Computed values

According to PBEsol, $\mathrm{Ni_{Rh}}$ in Pt$_2$RhFe$_5$ [I4/mmm, tetragonal] (sublattice concentration 1/4) has a substitution energy of -0.2 eV.
According to PBEsol, $\mathrm{Al_{B}}$ in CoLaBN [P4/nmm, tetragonal] (sublattice concentration 1/8) has a substitution energy of 1.3 eV.
At the r2SCAN level, $\mathrm{Mg_{Al}}$ (next to 2 P and 2 Sb) in Al$_3$PAsSb [C222$_1$, orthorhombic] (sublattice concentration 1/12) shows a substitution energy of 0.8 eV.
At the AM05 level, $\mathrm{Zn_{Pd}}$ (14-fold site) in In$_3$AuPd$_5$ [P6$_3$/mcm, hexagonal] (sublattice concentration 1/20) (remark: doubtful: it includes the strain energy of another functional's geometry) shows a substitution energy of 0.1 eV.
At the HSE06 level, Sb substituting for Bi (site 2 of 2) in Ba8Bi5Te [I-4] (1 in 10) (remark: doubtful: it includes the strain energy of another functional's geometry) shows a substitution energy of -0.3 eV.
According to r2SCAN, $\mathrm{Sn_{Ga}}$ in a sheet of GaSF (sublattice concentration 1/12) has a substitution energy of 2.0 eV.
At the SOGGA11 level, Ge substituting for Si in Nb5Si2P [Fmmm] (1 in 8) (remark: doubtful: it includes the strain energy of another functional's geometry) shows a substitution energy of 0.4 eV.
According to PBEsol, $\mathrm{Ag_{Co}}$ (next to 8 Fe and 4 Pt) in Ni$_3$Pt$_4$Co$_3$Fe$_6$ [Cmmm, orthorhombic] (sublattice concentration 1/6) has a substitution energy of 0.8 eV.
According to SevenNet-0 (machine-learned potential), $\mathrm{Zn_{Ga}}$ (site 2 of 3) in Ga$_6$InP$_7$ [P1, triclinic] (sublattice concentration 1/12) has a substitution energy of 0.4 eV.
According to PBEsol, $\mathrm{Zn_{As}}$ in Pt$_3$La$_2$As [Fmmm, orthorhombic] (sublattice concentration 1/6) has a substitution energy of 1.5 eV.
At the r2SCAN level, $\mathrm{Ca_{Mg}}$ in Zn$_6$TiMg [P4/mmm, tetragonal] (sublattice concentration 1/4) shows a substitution energy of 0.3 eV.
According to r2SCAN, $\mathrm{Sb_{Ge}}$ in Au$_3$LaGe [P1, triclinic] (sublattice concentration 1/7) (remark: doubtful: it includes the strain energy of another functional's geometry) has a substitution energy of 0.1 eV.
At the PBEsol level, $\mathrm{Pb_{In}}$ (next to 4 S) in ordered In$_3$Se$_{1.5}$S$_{2.5}$ [R3m, rhombohedral] (sublattice concentration 1/12) shows a substitution energy of -0.1 eV.
According to PBEsol, $\mathrm{Sn_{B}}$ (6-fold site) in α-rhombohedral B (sublattice concentration 1/48) has a substitution energy of 7.3 eV.
According to MACE-MPA-0 (machine-learned potential), $\mathrm{Pt_{Cu}}$ in CuAu I (sublattice concentration 1/16) has a substitution energy of 0.1 eV.
At the optB88-vdW level, $\mathrm{Se_{Sb}}$ (site 2 of 3) in Ga$_3$In$_4$Sb$_7$ [R3, rhombohedral] (sublattice concentration 1/14) (remark: doubtful: it includes the strain energy of another functional's geometry) shows a substitution energy of -0.6 eV.
At the r2SCAN level, Br substituting for C (4-fold site) in Al8C3N4 [R-3m] (1 in 9) shows a substitution energy of 3.9 eV.
At the r2SCAN level, Ge substituting for P (6-fold site) in Ca3Al2P4 [C2/c] (1 in 16) shows a substitution energy of 2.6 eV.
At the rVV10 level, $\mathrm{Cl_{S}}$ in InHS [P$\bar{1}$, triclinic] (sublattice concentration 1/8) shows a substitution energy of 0.4 eV.
According to PET-OMat-S (machine-learned potential), $\mathrm{Ru_{Fe}}$ in Zn$_4$FeZr [F$\bar{4}$3m, cubic] (sublattice concentration 1/4) has a substitution energy of -1.2 eV.
At the SevenNet-l3i5 (machine-learned potential) level, $\mathrm{Al_{Ni}}$ (10-fold site) in Ni$_4$Pd$_3$PtSi$_8$ [Pm, monoclinic] (sublattice concentration 1/8) shows a substitution energy of 1.4 eV.
At the PBEsol level, $\mathrm{Ge_{Ru}}$ in Al$_3$Ru$_2$ [I4/mmm, tetragonal] (sublattice concentration 1/10) shows a substitution energy of 2.3 eV.
At the PET-OMat-S (machine-learned potential) level, Sb substituting for Pb in Pb2Ti3O8 [P-1] (1 in 4) shows a substitution energy of 0.7 eV.
At the PET-OMAD-S (machine-learned potential) level, $\mathrm{Si_{Ga}}$ in Ga$_2$ZrSc$_2$ [P4/mbm, tetragonal] (sublattice concentration 1/12) shows a substitution energy of -0.7 eV.
At the r2SCAN-L level, $\mathrm{Cd_{Al}}$ in AlAuS$_2$ [Ibam, orthorhombic] (sublattice concentration 1/8) (remark: doubtful: it includes the strain energy of another functional's geometry) shows a substitution energy of 2.1 eV.
At the HSE06+D3(BJ) level, Sb substituting for Pt (site 1 of 2) in TiPt3Te8 [P-3m1] (1 in 12) shows a substitution energy of 1.9 eV.
According to r2SCAN, Se substituting for Ni in 2H-BaNiO3 [P63/mmc] (1 in 6) (remark: doubtful) has a substitution energy of 1.3 eV.
According to r2SCAN+D3(BJ)-ATM+SOC, $\mathrm{Si_{Al}}$ in AlPtRhHf [I$\bar{4}$m2, tetragonal] (sublattice concentration 1/8) has a substitution energy of 1.0 eV.
According to PBEsol, Zn substituting for Pt in L12 Pt3In [Pm-3m] (1 in 24) has a substitution energy of -0.6 eV.
According to r2SCAN, $\mathrm{Cd_{Mg}}$ in ordered BaMg$_{1.5}$Zn$_{0.5}$ [R$\bar{3}$m, rhombohedral] (sublattice concentration 1/12) has a substitution energy of -0.4 eV.
According to PET-MAD-S 1.6 (machine-learned potential), $\mathrm{Zn_{Ga}}$ in GaIr$_2$Y$_5$ [Fmmm, orthorhombic] (sublattice concentration 1/4) has a substitution energy of 0.9 eV.
At the r2SCAN level, $\mathrm{Te_{Se}}$ in Ti$_5$Se$_4$ [I4/m, tetragonal] (sublattice concentration 1/12) shows a substitution energy of 1.1 eV.